formula & method & remark & result \\
\hline
B substituting for Si in plane 4 (site 1, 4 Si neighbors) at the a-Co0.50Si0.50/Si interface, sample 3 & r2SCAN & - & volume expansion caused by the dopant -10.4 Å3; residual ΔE after dopant removal -0.021 eV; absolute residual volume change after dopant removal 0.81 Å3 \\
oxygen on the (110) face of tungsten after a 2-langmuir dose of O2 at 600 K & PET-MAD (a learned potential) & - & adsorption energy E_ads of the final O adatoms -4.90 eV; average O adsorption energy -4.87 eV \\
B-for-Si substitution in layer 3 of a-Ti0.62(Si,Ge)0.38/Si0.5Ge0.5 interface sample 1 (site 2, NN: 2 Ge + 2 Si) & r²SCAN (VASP, unrelaxed) & - & ΔE_seg (bulk reference) -0.175 eV; electron SBH shift 0.449 eV \\
W Σ3(112) with P_i at GB site 1 & PET-MAD (a learned potential) & - & ΔE_seg per defect -1.15 eV; excess volume 0.991 Å \\
C hopping along Pb(for Si⁰)-Si¹⁺-O at a Si(110)/SiO2 interface, model G (entry 50: Si-Si 2.38 Å, Si-O-Si 150°) at -4.0% strain & PET-MAD (a learned potential) & - & E_f (relative to the atom in c-Si) 0.293 eV; ΔE of the hop 3.30 eV \\
a Σ27(115) grain boundary in Rh with B in hole 1 & PET-MAD (a learned potential) & - & ΔE_seg per defect -1.16 eV; grain boundary energy 0.269 J/m2; excess volume 0.497 Å \\
Ga substituting for Si in plane 3 (site 1, 4 Si neighbors) at the a-Zr0.50Si0.50/Si interface, sample 3 & a tunnelling model on r²SCAN (VASP, relaxed) & - & common logarithm of the specific contact resistance ρ_c in Ω·cm² -9.20 \\
oxidative addition of the H3Si–Cl bond to SiH(NH2) & MP2 (Psi4) & - & prereactive complex binding energy 7.40 kJ/mol; barrier to insertion 29.57 kJ/mol; ΔE of reaction -170.51 kJ/mol \\
AlCl insertion into ClH2Si-OH & CCSD(T) at the basis limit & - & prereactive complex binding energy 28.16 kJ/mol; barrier to insertion 54.31 kJ/mol; ΔE of reaction -95.67 kJ/mol \\
B for Si in plane 2 (site 4, with 3 Ti and 3 Si as neighbours) at a contact of amorphous Ti0.50Si0.50 on Si, sample 14 & PET-MAD (a learned potential, unrelaxed) & - & ΔE_seg (bulk reference) -0.175 eV \\
O/Ni(111) at +4.2% strain & the mean of r²SCAN and BEEF-vdW & may be unconverged & work function shift at 1/4 ML coverage 0.84 eV \\
Ru (10-14) GB structure 2 with C_i at site 2 & LDA (CP2K, unrelaxed, minimal basis) & - & grain boundary specific resistivity 0.323 fΩ m² \\
second configuration of the (21-30) grain boundary in ruthenium & LDA (VASP, on a learned potential's structure) & - & grain boundary energy 2.14 J/m2 \\
Σ3(112) GB in Mo with O segregated to both the large- and small-volume substitutional sites & r²SCAN (our DFT code, on a learned potential's structure) & - & grain boundary specific resistivity 1.390 fΩ m² \\
oxygen on the (0001) face of rhenium after a 1000-langmuir dose of O2 at 250 K & r²SCAN (VASP) & - & adsorption energy E_ads of the final O adatoms -3.30 eV; average O adsorption energy -3.46 eV \\
Σ17(410) grain boundary in Cu with C at interstitial sites 1 and 2 & PET-MAD (a learned potential) & - & ΔE_seg per defect -0.339 eV; grain boundary energy 0.544 J/m2; excess volume 0.600 Å \\
(11-23) grain boundary of ruthenium whose interstitial holes 1 and 2 are both filled by S & LDA (SIESTA, unrelaxed, minimal basis) & - & grain boundary specific resistivity 0.5179 fΩ m² \\
substitutional P on the Si site (site 2, 5 Ti and 2 Ge neighbors) in the amorphous Ti0.62(Si,Ge)0.38 contact film on Si0.5Ge0.5 (sample 1) & PET-MAD (a learned potential, unrelaxed) & - & ΔE_seg (bulk reference) -0.992 eV \\
substitutional S on Si site 7, coordinated by 7 Ti, 2 Ge and 1 Si, in the amorphous layer at the Ti0.50(Si,Ge)0.50/Si0.5Ge0.5 interface (wide sample 3) & a tunnelling model on r²SCAN (VASP, relaxed) & - & common logarithm of the specific contact resistance ρ_c in Ω·cm² -9.00 \\
O-decorated (11-24) grain boundary of Ru (interstitial site no. 1) & PET-MAD (a learned potential) & - & ΔE_seg per defect -0.97 eV; excess volume 0.418 Å \\
oxygen on the (111) face of platinum after a 30-langmuir dose of O2 at 400 K & BEEF-vdW (VASP) & - & adsorption energy E_ads of the final O adatoms -0.955 eV; average O adsorption energy -0.951 eV \\
As diffusion step along Si(0)–Si(II)–O at the model A (110) Si–SiO2 interface strained by +2.1% (entry 40, 2.33 Å Si–Si bond, 145° Si–O–Si angle, total charge +1) & PET-MAD (a learned potential) & - & ΔE of the hop 0.832 eV; energy barrier for the hop 1.89 eV \\
4-fold supercell of the Σ5(210) iridium grain boundary with phosphorus and boron co-segregated to interstitial sites 1 and 2 respectively & PET-MAD (a learned potential) & - & ΔE_seg per defect -1.22 eV; excess volume 0.570 Å \\
Ga-for-Ge substitution on the amorphous side of the Ti0.33(Si,Ge)0.67/Si0.5Ge0.5 junction (sample 3, site 4, local environment: 3 Ti, 2 Ge, 2 Si) & r2SCAN & - & volume expansion caused by the dopant 3.04 Å3; residual ΔE after dopant removal 0.0014 eV; absolute residual volume change after dopant removal 0.23 Å3 \\